First-principles data

* 180° domain wall on (100) in ferroelectric orthorhombic Pca2_1 HfO2 with Gd substituted for Hf at the wall, defect of charge -1 at (0, 0, 0) in paraelectric parent coordinates, one per 51 Å² of wall, tetragonal pattern unreversed, polar layers unshifted, oxygen staying within its cation tetrahedron as the wall advances: HSE06 on r2SCAN+rVV10 geometries (remark: not checked against measurements; the fixed cell favours places midway through a step; depends on the cell's width; uncorrected for its images' field, which can attract the wall) barrier for the wall to step through the defect (easier direction) 0.020 eV, barrier for the wall to step through the defect (harder direction) 0.022 eV, highest overall climb for the wall to pass the defect (easier direction) 0.433 eV, highest overall climb for the wall to pass the defect (harder direction) 0.436 eV
* Mo_Nb defect at the (11-20) 180° domain wall in R3c LiNbO3, wall of Y type, charge +1, defect at (0.5, 0.5, 0.5) in the non-polar parent phase's rhombohedral cell, coverage of one defect per 82 Å² of wall: r2SCAN on r2SCAN+rVV10 geometries (remark: not checked against measurements; uncorrected for its images' field, which can attract the wall) barrier for the wall to step through the defect (easier direction) 0.204 eV, barrier for the wall to step through the defect (harder direction) 0.204 eV, highest overall climb for the wall to pass the defect (easier direction) 0.318 eV, highest overall climb for the wall to pass the defect (harder direction) 0.319 eV
* Ge in place of Zr at the 180° domain wall on (010) in polar orthorhombic (Pca21) ZrO2, with the tetragonal pattern reversed and the polar layers in register, which is locally Pbca, charge 0, defect at (0, 0, 0) of the non-polar parent's cell, one defect per 54 Å² of wall, wall moving with oxygen crossing the cation plane: LDA on r2SCAN+rVV10 geometries (remark: not checked against measurements) barrier for the wall to step through the defect (easier direction) 0.491 eV, barrier for the wall to step through the defect (harder direction) 0.755 eV, highest overall climb for the wall to pass the defect (easier direction) 1.007 eV, highest overall climb for the wall to pass the defect (harder direction) 1.007 eV, barrier for the same area of wall without the defect 0.690 eV
* 180° domain wall on (010) in ferroelectric orthorhombic Pca2_1 HfO2 with Zr substituted for Hf at the wall, with the tetragonal pattern kept and the polar layers in register, at +1% biaxial strain across the polar axis, charge 0, defect at (0, 0, 0) of the non-polar parent's cell, one defect per 53 Å² of wall, wall moving with oxygen staying in its cation tetrahedron: PBEsol on r2SCAN+rVV10 geometries (remark: not checked against measurements) barrier for the wall to step through the defect (easier direction) 0.244 eV, barrier for the wall to step through the defect (harder direction) 0.267 eV, highest overall climb for the wall to pass the defect (easier direction) 0.310 eV, highest overall climb for the wall to pass the defect (harder direction) 0.311 eV, barrier for the same area of wall without the defect 0.288 eV
* a vacancy of N at the 180° domain wall on (10-10) in wurtzite AlN, the zigzag inversion boundary IDB*, charge +1, one defect per 185 Å² of wall, wall moving held flat: PBEsol on r2SCAN+rVV10 geometries (remark: not checked against measurements; uncorrected for its images' field, which can attract the wall) barrier for the wall to step through the defect (easier direction) 4.907 eV, barrier for the wall to step through the defect (harder direction) 5.132 eV, highest overall climb for the wall to pass the defect (easier direction) 5.798 eV, highest overall climb for the wall to pass the defect (harder direction) 5.811 eV
* 180° domain wall on (010) in ferroelectric orthorhombic Pca2_1 ZrO2 with Ce substituted for Zr at the wall, defect of charge 0 at (0, 0, 0) in paraelectric parent coordinates, one per 54 Å² of wall, tetragonal pattern unreversed, polar layers unshifted, oxygen staying within its cation tetrahedron as the wall advances: HSE06 on r2SCAN+rVV10 geometries (remark: not checked against measurements) barrier for the wall to step through the defect (easier direction) 0.025 eV, barrier for the wall to step through the defect (harder direction) 0.116 eV, highest overall climb for the wall to pass the defect (easier direction) 0.282 eV, highest overall climb for the wall to pass the defect (harder direction) 0.286 eV, barrier for the same area of wall without the defect 0.041 eV
* substitutional P on the N site at the 180° domain wall lying in the (10-10) plane of wurtzite AlN, IDB* boundary (zigzag), defect carrying charge 0, sheet density of one defect per 93 Å², wall translated with a flat profile: HSE06 on r2SCAN+rVV10 geometries (remark: not checked against measurements) barrier for the wall to step through the defect (easier direction) 3.268 eV, barrier for the wall to step through the defect (harder direction) 3.293 eV, highest overall climb for the wall to pass the defect (easier direction) 3.411 eV, highest overall climb for the wall to pass the defect (harder direction) 3.441 eV, barrier for the same area of wall without the defect 3.071 eV
* substitutional Y on the Al site at the 180° domain wall lying in the (21-30) plane of wurtzite AlN, IDB* with kinks every 2½ cells, wall stepping by motion of these kinks, -2% biaxial strain perpendicular to the polar axis, charge state 0, one defect per 81 Å² of wall area: LDA on r2SCAN+rVV10 geometries (remark: not checked against measurements) barrier for the wall to step through the defect (easier direction) 0.956 eV, barrier for the wall to step through the defect (harder direction) 1.001 eV, highest overall climb for the wall to pass the defect (easier direction) 1.397 eV, highest overall climb for the wall to pass the defect (harder direction) 1.430 eV, barrier for the same area of wall without the defect 1.209 eV
* Ca in place of Ga at the 180° domain wall on (10-10) in wurtzite GaN, the zigzag inversion boundary IDB*, charge -1, one defect per 99 Å² of wall, wall moving held flat: r2SCAN+rVV10 (remark: not checked against measurements; uncorrected for its images' field, which can attract the wall) barrier for the wall to step through the defect (easier direction) 3.375 eV, barrier for the wall to step through the defect (harder direction) 3.771 eV, highest overall climb for the wall to pass the defect (easier direction) 3.738 eV, highest overall climb for the wall to pass the defect (harder direction) 3.771 eV
* Nd in place of Al at the 180° domain wall on (10-10) in wurtzite AlN, the zigzag inversion boundary IDB*, charge 0, one defect per 93 Å² of wall, wall moving held flat: r2SCAN on r2SCAN+rVV10 geometries (remark: not checked against measurements) barrier for the wall to step through the defect (easier direction) 3.418 eV, barrier for the wall to step through the defect (harder direction) 3.471 eV, highest overall climb for the wall to pass the defect (easier direction) 3.538 eV, highest overall climb for the wall to pass the defect (harder direction) 3.584 eV, barrier for the same area of wall without the defect 3.110 eV
* proton bound to O at the 180° domain wall on (11-20) in R3c LiTaO3, wall of Y type, charge +1, defect at (0.25, 0.625, 0.875) in the non-polar parent phase's rhombohedral cell, coverage of one defect per 81 Å² of wall: LDA on r2SCAN+rVV10 geometries (remark: not checked against measurements; uncorrected for its images' field, which can attract the wall) barrier for the wall to step through the defect (easier direction) 0.057 eV, barrier for the wall to step through the defect (harder direction) 0.073 eV, highest overall climb for the wall to pass the defect (easier direction) 0.715 eV, highest overall climb for the wall to pass the defect (harder direction) 0.737 eV
* Sr in place of Hf paired with a vacancy of O at the 180° domain wall on (010) in polar orthorhombic (Pca21) HfO2, with the tetragonal pattern reversed and the polar layers in register, which is locally Pbca, charge 0, defect at (0, 0, 0) and (0.25, -0.25, -0.25) of the non-polar parent's cell, 3-fold O site, one defect per 53 Å² of wall, wall moving with oxygen crossing the cation plane: HSE06 on r2SCAN+rVV10 geometries (remark: not checked against measurements; the defect partly reverses its neighbours; the defect changes its form as the wall passes; a layer can be half reversed, so the wall's places are only nominal; the defect's form is only metastable; a lower path may be missing; a lower form on the path isn't counted; a well on the path isn't counted) barrier for the wall to step through the defect (easier direction) 1.066 eV, barrier for the wall to step through the defect (harder direction) 1.465 eV
* Sc in place of Ti at the 180° domain wall on (100) in tetragonal PbTiO3, with a and b clamped to SrTiO3, charge -1, defect at (0.5, 0.5, 0.5) of the non-polar parent's cell, one defect per 65 Å² of wall, wall moving held flat: r2SCAN+rVV10 (remark: not checked against measurements; uncorrected for its images' field, which can attract the wall) barrier for the wall to step through the defect (easier direction) 0.191 eV, barrier for the wall to step through the defect (harder direction) 0.192 eV, highest overall climb for the wall to pass the defect (easier direction) 0.423 eV, highest overall climb for the wall to pass the defect (harder direction) 0.424 eV
* F_O defect at the (11-20) 180° domain wall in R3c LiNbO3, wall of Y type, charge +1, defect at (0.625, 0.875, 0.25) in the non-polar parent phase's rhombohedral cell, coverage of one defect per 82 Å² of wall: PBEsol on r2SCAN+rVV10 geometries (remark: not checked against measurements; uncorrected for its images' field, which can attract the wall) barrier for the wall to step through the defect (easier direction) 0.092 eV, barrier for the wall to step through the defect (harder direction) 0.209 eV, highest overall climb for the wall to pass the defect (easier direction) 0.349 eV, highest overall climb for the wall to pass the defect (harder direction) 0.363 eV
* 180° domain wall on (010) in ferroelectric orthorhombic Pca2_1 HfO2 with N substituted for O at the wall, defect of charge -1 at the 3-coordinated O site (0.25, 0.75, 0.25) in paraelectric parent coordinates, one per 53 Å² of Pbca-like wall, tetragonal pattern inverted, polar layers unshifted, oxygen traversing the cation plane as the wall advances: r2SCAN on r2SCAN+rVV10 geometries (remark: not checked against measurements; uncorrected for its images' field, which can attract the wall) barrier for the wall to step through the defect (easier direction) 0.855 eV, barrier for the wall to step through the defect (harder direction) 0.908 eV, highest overall climb for the wall to pass the defect (easier direction) 0.912 eV, highest overall climb for the wall to pass the defect (harder direction) 0.949 eV
* paired Y_Hf and V_O at the 180° DW on (010) in o-Hf0.5Zr0.5O2 (Pca2_1), for a complex in the +1 charge state at (0, 0, 0) and (0.25, -0.25, -0.25) of the nonpolar parent cell, one per 53 Å² of wall, 3-fold oxygen site, cation layers alternating along c, tetragonal distortion inverted, polar layers in registry, Pbca-like wall advancing as O moves through the cation plane: HSE06 on r2SCAN+rVV10 geometries (remark: not checked against measurements; the defect partly reverses its neighbours; the defect changes its form as the wall passes; a layer can be half reversed, so the wall's places are only nominal; the defect's form is only metastable; a lower path may be missing; a well on the path isn't counted; an upper bound; uncorrected for its images' field, which can attract the wall) barrier for the wall to step through the defect (easier direction) 1.349 eV, barrier for the wall to step through the defect (harder direction) 1.356 eV, highest overall climb for the wall to pass the defect (easier direction) 1.395 eV, highest overall climb for the wall to pass the defect (harder direction) 1.508 eV